DFT results

compound	case	functional	remark	result
hydroxylated wurtzite ZnO(0001) with a bridging OH density of 5.6 × 10¹⁴ cm⁻²	surface Zn atom (bonded to 4 O; 1.3 Å below the adsorbate-free surface's top heavy atom; Zn-O 1.97 to 2.08 Å; one of 2 alike) beside reacted SiH4 (split into SiH3 (on O) and H (on Zn)), coverage 0.92 per nm²	r2SCAN on r2SCAN+rVV10 geometries	the slab has an unscreened polarization field; other products may be lower	ground-state Bader charge of Zn 1.29 e; Bader charge on core-ionised Zn, counting the hole's positive charge 1.86 e
cubic ZnS	V_S–V_S, charge 0	r2SCAN meta-GGA	-	Bader atomic charge at a single Zn site (distance to defect centre: 0.9 Å) 0.38 e; Bader atomic charge at a single S site (distance to defect centre: 2.6 Å) -0.95 e; Bader atomic charge at a single S site (distance to defect centre: 2.7 Å) -0.95 e; Bader atomic charge at a single Zn site (distance to defect centre: 2.9 Å) 0.76 e; mean Bader charge on 2 Zn atoms at 3.2 Å from the defect centre 0.64 e; Bader atomic charge at a single Zn site (distance to defect centre: 3.4 Å) 0.74 e